HSE06 hybrid DFT gives Cr on Al's site in alpha-Al2O3 [R-3c] (charge -2, spin 5/2, about C3 symmetry) a spin population summed over all Al atoms of 0.08 electrons, a spin population summed over all Cr atoms of 4.37 electrons and a spin population summed over all O atoms of 0.55 electrons.